DFT-r2SCAN run on silicon vacancy on the (001)-oriented surface of C49-structured TiSi2 with both Si and Ti in the terminating layer, unreconstructed surface (remark: this method missed its lab check on pure metals' adatoms; this ideal face wouldn't be stable in equilibrium) finished: migration barrier parallel to [100] = 0.91 eV, diffusion activation energy Q = E_f + E_m along [100], stoichiometric crystal at 300 °C = 1.82 eV, E_TS − E(lowest metastable state) on the migration path along [100] = 0.61 eV, activation energy for migration across [100] = 2.17 eV, activation energy for diffusion perpendicular to [100] (formation + migration), stoichiometric crystal at 300 °C = 3.08 eV
DFT-PBEsol run on diffusion of the Rh vacancy in bulk RhAl (remark: the same calculation in r2SCAN missed its lab check) finished: migration energy = 3.57 eV
optB86b-vdW on r2SCAN geometries run on Ti [P63/mmc], W migration by the vacancy mechanism, on Ti's site, paired with a vacancy of Ti (remark: not checked against measurements; a lower path may be missing) finished: in-plane migration barrier, (001) plane = 0.55 eV, upper bound on the 3D migration barrier = 0.59 eV, highest saddle-point energy for solute jumps, relative to the most stable solute–vacancy pair = 0.55 eV
RPBE run on Al3Ni5 [Cmmm], Ni–vacancy pair on the Al sublattice, cell chosen so that a < b (remark: the same calculation in r2SCAN missed its lab check on diffusion in compounds; a lower form of the defect may exist) finished: c-axis migration barrier = 1.36 eV, activation energy for diffusion along c (formation + migration), stoichiometric crystal at 300 °C = 3.15 eV